Computed values

Calculations on bis(ethylcyclopentadienyl)ruthenium adsorbed on a full inhibitor layer of 1,3-dimethylimidazol-2-ylidene (bound by IMe + H* → C5H9N2*; 0.7 per nm²) on amorphous SiO$_2$ with 4.1 OH/nm² (cell footprint 1.45 nm²) with transition-state theory on rev-vdW-DF2//r2SCAN+rVV10 (remark: not checked against measurements; one patch of a glass that a learned potential made; the slab has a lower form; with estimated vibrations) yield an Arrhenius activation energy for molecular desorption (250 °C) of 0.88 eV, a log10 k$_{des}$ (k$_{des}$ in s⁻¹) for desorption of the intact molecule at 150 °C of 7.7, a log10 k$_{des}$ (k$_{des}$ in s⁻¹) for desorption of the intact molecule at 250 °C of 9.7 and a log10 k$_{des}$ (k$_{des}$ in s⁻¹) for desorption of the intact molecule at 350 °C of 11.1.